crystal  symmetry  system  method  remark  result
Cs2MnBr6  Fm-3m  -  HSE06  -  calculated widest gap near the Fermi level 1.698 eV; calculated gap between filled and empty levels 1.223 eV; largest spin moment on one atom 3.600 μB
wolframite-type InVO4  P2/c, monoclinic  -  CAM-B3LYP  -  calculated widest gap near the Fermi level 6.160 eV; calculated gap between filled and empty levels 6.160 eV
Sr2HfPtO6  C2/m, monoclinic  Bi_Hf defect, 1 out of 4  HISS  doubtful: the run may have ended in a false, metastable or unconverged electronic or spin state  calculated widest gap near the Fermi level 1.778 eV; calculated gap between filled and empty levels 0.000 eV; net spin moment of the cell 0.500 μB; largest spin moment on one atom 0.083 μB
MgPb6S7  P-1, triclinic  Sb_S defect (site 4 of 4), 1 out of 14  HSE06  -  calculated widest gap near the Fermi level 0.838 eV; calculated gap between filled and empty levels 0.000 eV
CsSrN9  C2/c, monoclinic  Va_Sr^{0} defect, 44-atom supercell  HSE06  -  calculated widest gap near the Fermi level 3.960 eV; calculated gap between filled and empty levels 1.222 eV; net spin moment of the cell 2 μB; largest spin moment on one atom 0.196 μB
NaAg3ZrSe4  P-43m, cubic  Pb_Na defect, 1 out of 4  r²SCAN  -  calculated widest gap near the Fermi level 1.684 eV; calculated gap between filled and empty levels 0.000 eV
PbZrO3  Pbam, orthorhombic  -  evGW0@r2SCAN  -  calculated widest gap near the Fermi level 3.806 eV; calculated gap between filled and empty levels 3.806 eV
Al3B4N7  R3m, rhombohedral  -  HSE03  -  calculated widest gap near the Fermi level 4.138 eV; calculated gap between filled and empty levels 4.138 eV